{"compound": "YMnRuP2", "space_group": "I-4m2", "method": "r²SCAN", "mean Mn spin magnetic moment including the spin polarization it induces [μB]": 3.44}
{"compound": "CrO(PO4)", "space_group": "P-1", "method": "r2SCAN+U shifted to the HSE06 gap", "threshold energy for direct absorption of 1 per micrometer [eV]": 3.44, "calculated onset–gap separation (E_onset − E_gap) [eV]": 0.03, "threshold energy for direct absorption of 10 per micrometer [eV]": 3.97, "direct-transition absorption coefficient α(589 nm) [per μm]": 0.00, "ideal solar cell efficiency η (thickness L = 0.5 μm, direct absorption) [%]": 1.4}
{"compound": "ordered K0.5Na0.5BiCl4", "space_group": "P2/m", "method": "r2SCAN+rVV10 shifted to the HSE06 gap", "n_∞": 1.91, "ε_inf": 3.65, "n at 589 nm": 1.98, "optical birefringence (λ → ∞)": 0.103, "optical birefringence at 589 nm": 0.118, "reciprocal dispersive power": 19}
{"compound": "AgFeF4", "space_group": "Pmna", "method": "r2SCAN+U", "silver 4d occupation number per atom": 9.9, "centre of gravity of the occupied Ag 4d states with respect to the top of the valence band [eV]": -1.03, "iron 3d occupation number per atom": 5.5, "centre of gravity of the occupied Fe 3d states with respect to the top of the valence band [eV]": -6.84, "fluorine 2p occupation number per atom": 5.7, "centre of gravity of the occupied F 2p states with respect to the top of the valence band [eV]": -4.20}
{"compound": "NpCaNa2F8", "space_group": "I-4m2", "method": "r²SCAN", "ΔE_f [eV/atom]": -3.77}
{"compound": "Rh5Si2B", "space_group": "Pbam", "method": "r²SCAN", "bare intraband plasma frequency ħω_p [eV]": 2.52, "minimum unscreened plasma energy over polarizations [eV]": 1.98, "lowest plasmon energy [eV]": 22.99, "Q_LSP (−ε′/ε″) at 633 nm": 0.23, "solar absorptivity of the opaque material [%]": 41, "T_vis of a 10 nm film [%]": 26}
{"compound": "Pt3Cs2Se4", "space_group": "Fmmm", "method": "r2SCAN+rVV10", "slope of E_g versus pressure [meV/GPa]": -47.1, "calculated bandgap volume deformation potential α_V [eV]": 1.12, "calculated derivative of the smallest direct gap with respect to ln V [eV]": 2.39, "bulk modulus B [GPa]": 23.8}
{"compound": "KEuPS4", "space_group": "Pnma", "method": "r2SCAN+rVV10", "electron density-of-states effective mass [m_0]": 1.6, "effective conduction band density of states (300 K) [cm^-3]": 5.1e+19, "energy separation to the next conduction band of the same spin [eV]": 0.00, "energy separation to the opposite-spin conduction band minimum [eV]": 0.05, "hole density-of-states effective mass [m_0]": 16, "N_V (300 K) [cm^-3]": 1.6e+21}
{"compound": "AuKRbI", "space_group": "R3m", "method": "HSE06", "calculated bandgap energy [eV]": 3.30}
{"compound": "Sc2MoIr5B2", "space_group": "P4/mbm", "method": "r²SCAN", "Re(ε) at 633 nm": 14, "absorptive part ε_2 of the complex permittivity for 633 nm light": 28}
{"compound": "Zn2PtCa", "space_group": "Cmcm", "method": "r²SCAN", "remark": "metallic, and in good metals electrons carry most of the heat", "Pugh ratio (K/G)": 2.55, "longitudinal speed of sound [km s⁻¹]": 3.31, "transverse sound velocity [km s⁻¹]": 1.68, "average acoustic velocity [km s⁻¹]": 1.88, "Debye temperature T_D [K]": 210, "theoretical minimum κ_L [W/m·K]": 0.52}
{"compound": "Na2RbSbF6", "space_group": "R3", "method": "HSE06", "calculated bandgap energy [eV]": 5.96}
{"compound": "IrMo5Nb6", "space_group": "Immm", "method": "r²SCAN", "volume [A^3/atom]": 16.6}
{"compound": "PdLaP", "space_group": "P63/mmc", "method": "r²SCAN", "volume [A^3/atom]": 21.1}
{"compound": "AlPtLi2", "space_group": "F-43m", "method": "r²SCAN", "average Bader volume of Li [Å3]": 3.2, "average Bader volume of Pt [Å3]": 37.9, "average Bader volume of Al [Å3]": 9.9}
{"compound": "CuRe2N4H12O8", "space_group": "P-1", "method": "r2SCAN+rVV10", "magnetization [T]": 0.043}
{"compound": "Ag5S", "space_group": "Cmmm", "method": "r²SCAN", "rigidity modulus [GPa]": 21.0, "Young's modulus [GPa]": 58.7, "Poisson's ratio (μ)": 0.40, "calculated density [g/cm^3]": 9.08, "bulk modulus B [GPa]": 94.8, "elastic anisotropy (universal index)": 0.80}
{"compound": "tetragonal tungsten bronze Ta5LaK2O15", "method": "r²SCAN", "V_zz at the K nucleus [×10²¹ V/m²]": 1.64, "potassium electric field gradient (EFG) asymmetry parameter": 0.44, "magnitude of C_Q(K) [MHz]": 2.40, "highest zero-field quadrupole resonance frequency of the K nuclei [MHz]": 1.24, "V_zz at the La nucleus [×10²¹ V/m²]": 1.00, "lanthanum electric field gradient (EFG) asymmetry parameter": 0.00}
{"compound": "Cd2EuSb2", "space_group": "P-3m1", "method": "r2SCAN+rVV10", "magnitude of the Eu spin magnetic moment with spin-orbit coupling [μB]": 6.86, "net spin moment μ_S from a spin-orbit calculation [μB per formula unit]": 6.94}
{"compound": "C11H15N3O7", "space_group": "P-1", "method": "r2SCAN+rVV10", "electron density-of-states effective mass [m_0]": 9.4, "effective conduction band density of states (300 K) [cm^-3]": 7.2e+20, "energy separation to the next conduction band [eV]": 0.17, "m_h* [m_0]": 47, "hole density-of-states effective mass [m_0]": 15, "N_V (300 K) [cm^-3]": 1.5e+21}
{"compound": "NdOs4As12", "space_group": "Im-3", "method": "r²SCAN", "compression modulus [GPa]": 145}
{"compound": "TiHgI3", "space_group": "P-6c2", "method": "r2SCAN+U+rVV10", "separation of the two highest valence bands in the VBM spin channel [eV]": 0.85}
{"compound": "ScY2Si2", "space_group": "Immm", "method": "r²SCAN", "first-neighbor distance r(Si–Si) [Å]": 2.48, "nearest-neighbour Sc–Si distance [Å]": 2.74, "nearest-neighbour Y–Si distance [Å]": 3.04}
{"compound": "Ru6ZrHf5", "space_group": "Cmmm", "method": "r²SCAN", "ΔE_f [eV/atom]": -0.84}